gas-phase reaction SiH3CH3 → SiH2CH3 + H | r2SCAN+rVV10//PBE0-D3(BJ) (remark: not checked against measurements) | reaction enthalpy at 298 K 369.0 kJ/mol
SrF2(111), reaction Sr* + 2 F* + Hacnac(g) → Sr vacancy + SrF(acnac)(g) + HF(g) (acnac = 4-iminopent-2-en-2-olate) at a top Sr atom (originally bonded to 7 F), 1.29 nm² cell | rev-vdW-DF2//r2SCAN+rVV10 (remark: r2SCAN+rVV10 missed its lab check on which materials etch) | overall reaction energy per atom removed 6.24 eV
surface reaction H2* + Cl* → HCl* + H* on the Al-terminated RuAl(100) surface | rev-vdW-DF2 (remark: not checked against measurements) | reaction energy (each species adsorbed separately) 1.49 eV
the gas-phase reaction SnHBr3 → SnHBr2 + Br | a collision-limit estimate on CCSD(T)//PBE0-D3(BJ) (remark: not checked against measurements) | log10 of an upper bound on the high-pressure rate constant in s⁻¹ (200 °C) -16.6 | log10 of an upper bound on the high-pressure rate constant in s⁻¹ (300 °C) -10.7 | log10 of an upper bound on the high-pressure rate constant in s⁻¹ (400 °C) -6.5
gas-phase dissociative ionization e⁻ + HfF2(NMe2)2 → HfF(NMe2)2 + F⁺ + 2 e⁻ | PBE0-D3(BJ)//ωB97X-D3(BJ) (remark: not checked against measurements) | thermochemical threshold energy at 0 K 24.21 eV
WF6/H(1 ML, fcc)/Co(0001), adsorbed as the whole molecule, 1.19 per square nanometre | r2SCAN+rVV10 (remark: not checked against measurements) | adsorption energy (negative if bound) -0.37 eV
defect complex of an oxygen vacancy and an added fluorine atom near the a-HfO2/a-InGaZn4O7 heterointerface, 0.1 Å into the a-InGaZn4O7 from interface 2 | r²SCAN (remark: one site in one model; a lower structure may be missing; not checked against measurements) | binding energy (positive if bound) relative to interstitial F 4.1 Å into the amorphous HfO2 (Fermi level at the VBM of amorphous InGaZn4O7) 0.03 eV | binding energy (positive if bound) relative to interstitial F 4.1 Å into the amorphous HfO2 (Fermi level at mid-gap of amorphous InGaZn4O7) 1.21 eV | binding energy (positive if bound) relative to interstitial F 4.1 Å into the amorphous HfO2 (Fermi level at the CBM of amorphous InGaZn4O7) 1.21 eV
the aqueous cleavage of the Si-Ge bond of SiH(GeH3)(SiH3)-GeH3 (a cluster model of SiGe) by F⁻, 3 further explicit waters, etchant at 1 mol/L, associative path | LC-ωPBE-D3(BJ)/SMD//B3LYP-D4 (remark: this method missed its lab check; no saddle was found, so a constrained structure stands in for it) | Gibbs energy of the second transition state relative to the separated reactants (Si-Ge breaks, 25 °C) 105.3 kJ/mol
methylated amorphous SiO2 with 2.8 Si-CH3/nm² and 1.4 OH/nm² (model of SiOCH), reaction O-H* + AlCl3 → O-AlCl2* + HCl, surface cell area 1.45 nm² | optB88-vdW//r2SCAN+rVV10 (remark: not checked against measurements; one patch of a glass that a learned potential made; the slab may have a lower form) | reaction energy (from the separated reactants to the adsorbed products) -0.85 eV | reaction energy (from the separated reactants to the separated products) -0.36 eV | desorption energy of the gaseous product 0.49 eV
asymmetric 52.2° grain boundary (3 -4 0)/(2 -11 10) (Σ75) in CsCl-type OsAl | GGA-PBEsol (remark: not checked against measurements) | grain boundary energy 1.6 J/m²
low-density a-InGaZnO4 (ρ = 5.24 g/cm³), O atom (bonded to 2 In and 2 Zn; to 2 In and 1 Zn without the defect; 3.40 Å from the defect) at an O vacancy (charge +2; the missing O was bonded to 1 In, 1 Ga and 1 Zn; nearest metals Zn at 2.2 Å, Ga at 3.0 Å, Zn at 3.4 Å, In at 3.4 Å and Zn at 3.4 Å) | LAK on r2SCAN geometries (remark: such values missed their lab check; a learned potential made the glass; the structure isn't a minimum in HSE06; includes a lasting rearrangement of the glass) | quadrupole coupling C_Q of ¹⁷O 2.71 MHz
wurtzite GaN with 4.17% B on the cation sublattice, (0001) layer under equibiaxial strain of -1%, one Ga46B2N48 special quasi-random cell, domain-wall-free polarity inversion through the h-BN-like layered structure | GGA-PBEsol (remark: the same calculation in r2SCAN+rVV10 missed its lab check; real films switch at far lower fields) | intrinsic coercive field from the path's steepest slope (forward) 43.1 MV/cm | intrinsic coercive field from the path's steepest slope (backward) 43.2 MV/cm
GaN:O (P63mc, [O] = 2.7×10²¹ cm⁻³, 6.25% of N sites), periodically repeated neutral dopants, lattice constants fixed at the undoped r2SCAN values, no SOC | r²SCAN (remark: the same calculation in HSE06 missed its lab check) | optical effective mass of the electrons 0.611 m_e | unscreened plasma energy 2.49 eV
gaseous MoOCl(OMe), name: chloro(methoxo)oxomolybdenum | ωB97M-V//ωB97X-D3(BJ) | change in the cation's energy on relaxing from the neutral's geometry -0.45 eV | change in the anion's energy on relaxing from the neutral's geometry -0.13 eV
thermal-mode ALD of MoSi2, step 1 MoBr4, step 2 SiH4, step 3 H2, on the Si-terminated tetragonal MoSi2(112) growth surface, doses: 10 Pa for 2 s then 100 Pa for 10 s then 100 Pa for 10 s, with 5 s purges | a mean-field microkinetic model on r2SCAN+rVV10//rev-vdW-DF2 (worse than guessing on published processes) (remark: this model missed its lab check; growth from the precursor alone may be false; some by-products' volatility is assumed; saturation is unsure, as dense layers rebuild the surface; self-limited growth; the amount may depend on the film's assumed reach; the outcome rests on a by-product's vapour pressure, which is very unsure) | net Mo growth per cycle (400 °C) 8.2 atoms/nm² | net Si growth per cycle (400 °C) 16 atoms/nm²
monoclinic HfO2 (space group P21/c), Zr on Hf's site next to a vacancy of O, on the O site with 3 Hf neighbours at a mean 2.08 Å, net spin 0 μB at charge +2 and 1 μB at charge +1 | DD-r2SCAN (remark: the host also self-traps holes; such values missed their lab check) | vertical emission energy if radiative (hole capture at charge +1) 2.74 eV | vertical photoionization energy (hole release from charge +2) 5.23 eV
zinc-blende silicon carbide, chlorine replacing carbon (Cl_C), charge state +3 | HSE06 (remark: from a small supercell, whose images affect the defect strongly) | distance from Cl to Si (the 4 nearest Si) 2.26 Å | stretching force constant between Cl and Si (the 4 nearest Si) 3.1 eV/Å²
β-Si3N4 (space group P63/m), Mg on Si's site next to interstitial H, charge 0, spin 1/2, about Cs symmetry, nucleus: Si with 4 N at 1.71 to 1.73 Å, 1.73 Å from the atom with the most spin | r2SCAN on HSE06 geometries | net spin on the atom (in its Voronoi cell) 0.003 electrons
the gas-phase reaction SiHMe3 + HF → SiHMe2F + CH4 | CCSD(T)//PBE0-D3(BJ) | reaction enthalpy at 298 K -146.4 kJ/mol
gas-phase dissociative ionization e⁻ + Zr(NMe2)2(OH) → Zr(NMe2)2⁺ + OH + 2 e⁻ | PBE0-D3(BJ)//ωB97X-D3(BJ) (remark: not checked against measurements) | thermochemical threshold energy at 0 K 10.90 eV
AlN(0001) with its top Al layer fully capped by NH2 and NH3 in a 3:1 ratio, F atom (no bond to the surface; accepting 3 H bonds from N) of reacted XeF2 (split into Xe (with no bond to the surface), F (with no bond to the surface) and F (on Al)), areal coverage of 1.00 per square nanometer | r2SCAN ΔSCF on r2SCAN+rVV10 geometries (remark: its lab check passed, but had no case like this; the slab has an unscreened polarization field; the slab's own field lowers the top's lines by roughly 0.55 eV against the substrate's; other products may be lower) | core-level F 1s binding energy (from the vacuum level of the adsorbate-free surface, calibrated to one measured line) 686.17 eV
c-silicon, antimony–vacancy pair (Sb_Si–V_Si), charge -2, spin 1/2, about D3d symmetry, nucleus: Si with 4 Si at 2.36 to 2.37 Å, 6.06 Å from the atom with the most spin, mean of 6 alike | r2SCAN on HSE06 geometries (remark: probably depends on the cell's size; sensitive to the k-mesh; the isotropic part lacks core polarization) | isotropic ²⁹Si hyperfine coupling a -9.89 MHz | axial ²⁹Si hyperfine coupling b (A∥ = a + 2b) -0.92 MHz
gas-phase protolysis WH2Cp2 + CH3OH → WH2(CH3O)Cp + CpH | transition-state theory with Eckart tunneling on ωB97M-V//ωB97X-D3(BJ) (remark: this method missed its lab check on rates; part of the path wasn't followed, so the barrier may be higher) | log10 of the rate constant in cm³ molecule⁻¹ s⁻¹ (100 °C, high-pressure limit) -35.9 | log10 of the rate constant in cm³ molecule⁻¹ s⁻¹ (200 °C, high-pressure limit) -31.4 | log10 of the rate constant in cm³ molecule⁻¹ s⁻¹ (300 °C, high-pressure limit) -28.5 | log10 of the rate constant in cm³ molecule⁻¹ s⁻¹ (400 °C, high-pressure limit) -26.4
L12 scandium trialuminide, indium replacing aluminum (In_Al) | GGA-PBEsol (remark: not checked against measurements) | change in formation energy at a hydrostatic volume change of -1.5% 57 meV | change in formation energy at a hydrostatic volume change of +1.5% -55 meV | change in formation energy at -2% biaxial strain in the (001) plane in the most favourable orientation 113 meV | change in formation energy at +2% biaxial strain in the (001) plane in the most favourable orientation -124 meV | change in formation energy at -1% strain under uniaxial stress along [100] in the most favourable orientation 18 meV | change in formation energy at +1% strain under uniaxial stress along [100] in the most favourable orientation -26 meV
reaction of adsorbed NbCl5 with adsorbed H to form adsorbed NbCl4 and adsorbed HCl on the Si-terminated (10-12) facet of NbSi2 | RPBE//rev-vdW-DF2 (remark: this method puts whole depositions too far uphill) | reaction energy (each species adsorbed separately) 0.69 eV
a-In–Ga–Zn–O with cation ratio In:Ga:Zn = 1:3:6, Zn atom (bonded to 5 O; 3.65 Å from the defect) at interstitial H (charge -1; as a hydroxyl; nearest metals Ga at 2.3 Å, Zn at 2.4 Å, Zn at 2.7 Å, Zn at 2.8 Å and In at 3.0 Å) | r²SCAN (remark: such values missed their lab check; a learned potential made the glass; metals trap two of the electrons, and in HSE06 such forms are almost never as stable as charge +1) | quadrupole coupling C_Q of ⁶⁷Zn 19.4 MHz | field-gradient asymmetry η 0.89
a-In–Ga–Zn–O with cation ratio In:Ga:Zn = 1:3:2, O atom (bonded to 2 Ga and 1 Zn; 2.70 Å from the defect) at an O vacancy holding two H (charge +2; as one H on metal and a hydroxyl; the missing O was bonded to 1 In, 1 Ga and 2 Zn; nearest metals Ga at 1.7 Å, Zn at 2.1 Å, Zn at 2.3 Å, In at 2.8 Å and Ga at 3.5 Å) | r²SCAN (remark: such values missed their lab check; a learned potential made the glass) | quadrupole coupling C_Q of ¹⁷O 4.97 MHz | field-gradient asymmetry η 0.49
h-boron nitride, carbon replacing boron (C_B) | G0W0@r2SCAN + r2SCAN+rVV10 relaxation energies (remark: the host's gap may be too narrow; not converged with the cell's size; not checked against measurements) | transition level above valence band (+1/0) 3.93 eV | transition level above valence band (0/-1) 5.99 eV
wurtzite MgO with 3 Be for Mg in 16 formula units, lowest-energy configuration found, zero stress, space group Pm | r2SCAN+rVV10 (remark: not checked against measurements; the wurtzite cell's phonons weren't tested) | shortest lattice constant 3.306 Å | middle lattice constant 3.348 Å | longest lattice constant 4.256 Å | volume per formula unit 20.31 Å³ | largest displacement from an ideal site 0.46 Å
Bi(OH) → Bi + OH (gas phase) | CCSD(T)//ωB97X-D3(BJ) (remark: not checked against measurements) | bond dissociation energy at 0 K 2.67 eV
H_i defect in amorphous In-Ga-Zn oxide, cation ratio In:Ga:Zn = 1:1:4 | HSE06 + transition-state theory with r2SCAN prefactors (remark: a learned potential made the glass; the activation energy is too high, to judge by measurements) | standard deviation over samples of the activation energy of the defect's diffusivity (charge +1, 100 to 400 °C) 0.13 eV
gas-phase reaction In(iBu)3 → InH(iBu)2 + Me2C=CH2 | ωB97M-V//PBE0-D3(BJ) (remark: not checked against measurements) | activation enthalpy at 298 K (one step) 125.8 kJ/mol | Gibbs energy of activation at 298 K and 1 bar (one step) 132 kJ/mol | Gibbs energy of activation at 500 K and 1 bar (one step) 134 kJ/mol | Gibbs energy of activation at 700 K and 1 bar (one step) 136 kJ/mol